Calculated properties

With RPBE, we obtain for diffusion of the Si vacancy along the coincidence interface of tetragonal WSi2(110) with Si-terminated 3C-SiC(111) (matched at 4:9 surface cells, rotated by 0.2°, SiC strained by -1.7% and -2.5%) (remark: the same calculation in r2SCAN missed its lab check; an idealized interface) a migration barrier in the easiest direction minus the bulk's, plus the segregation energy of 0.28 eV.